DFT results

* SrCaIrSi [R3m]: r²SCAN+rVV10 ρλ product along the least favorable axis 38.6 ×10⁻¹⁶ Ω m²
* Ba2Sn3Sb [Fmmm]: r2SCAN meta-GGA ρλ product along the least favorable axis 34.5 ×10⁻¹⁶ Ω m²
* LaMgAg2 [R-3m]: r2SCAN meta-GGA ρλ product along the least favorable axis 19.3 ×10⁻¹⁶ Ω m²
* Zr4Ni2Ga5 [P2/m]: r2SCAN meta-GGA ρλ product along the least favorable axis 29.0 ×10⁻¹⁶ Ω m²
* NiPd8Ag2 [C2/m]: r2SCAN meta-GGA ρλ product along the least favorable axis 14.0 ×10⁻¹⁶ Ω m², transport spin polarisation 48 %
* Y2Cr2C3 [C2/m]: r2SCAN meta-GGA ρλ product along the least favorable axis 53.6 ×10⁻¹⁶ Ω m²
* WC-type zirconium monosulfide [P-6m2]: r2SCAN meta-GGA ρλ product along the least favorable axis 195 ×10⁻¹⁶ Ω m²
* Ni2PtSe6 [C2/m]: r²SCAN+rVV10 ρλ product along the least favorable axis 21.6 ×10⁻¹⁶ Ω m²
* La2Rh2Al [Immm]: r2SCAN meta-GGA ρλ product along the least favorable axis 27.7 ×10⁻¹⁶ Ω m²
* Sr2Ir2Cu [Immm]: r2SCAN meta-GGA ρλ product along the least favorable axis 91.8 ×10⁻¹⁶ Ω m²
* Ta2Fe5AlB2 [P4/mbm]: r2SCAN meta-GGA ρλ product along the least favorable axis 57.5 ×10⁻¹⁶ Ω m², transport spin polarisation -14 %
* Nb4CoRu5 [C2/m]: r2SCAN meta-GGA ρλ product along the least favorable axis 28.3 ×10⁻¹⁶ Ω m², transport spin polarisation 7 %
* GdV6Sn6 [P6/mmm]: r2SCAN meta-GGA ρλ product along the least favorable axis 36.9 ×10⁻¹⁶ Ω m², transport spin polarisation 6 %
* La8IrIn3 [P63mc]: r2SCAN meta-GGA ρλ product along the least favorable axis 138 ×10⁻¹⁶ Ω m²
* Ag4Sn2Se5 [R-3m]: r²SCAN+rVV10 ρλ product along the least favorable axis 98.8 ×10⁻¹⁶ Ω m²
* Y4GaS2 [Cmcm]: r2SCAN meta-GGA ρλ product along the least favorable axis 58.6 ×10⁻¹⁶ Ω m², transport spin polarisation 10 %
* Mg4PdGa2 [Cmmm]: r2SCAN meta-GGA ρλ product along the least favorable axis 18.5 ×10⁻¹⁶ Ω m²
* Ti5Sb3S [P63/mcm]: r2SCAN meta-GGA ρλ product along the least favorable axis 29.0 ×10⁻¹⁶ Ω m²
* Ni5SbSe2 [I4/mmm]: r²SCAN+rVV10 ρλ product along the least favorable axis 83.1 ×10⁻¹⁶ Ω m²
* Y2AsS [R-3m]: r2SCAN meta-GGA ρλ product along the least favorable axis 18.3 ×10⁻¹⁶ Ω m²
* MgZr2Ir3 [P4/mmm]: r2SCAN meta-GGA ρλ product along the least favorable axis 21.5 ×10⁻¹⁶ Ω m²
* Ni4AlAs3 [P-6m2]: r2SCAN meta-GGA ρλ product along the least favorable axis 20.7 ×10⁻¹⁶ Ω m²
* BiScSe [P4/nmm]: r²SCAN+rVV10 ρλ product along the least favorable axis 134 ×10⁻¹⁶ Ω m²
* tetragonal LaPt2Ge2: r2SCAN meta-GGA ρλ product along the least favorable axis 56.9 ×10⁻¹⁶ Ω m²